Computed values

compound & system & method & frequency of the lowest Γ-point optical mode (negative values denote imaginary frequencies) [cm⁻¹] \\
\hline
FeBr$_2$ & sheet & RPBE & 78.51 \\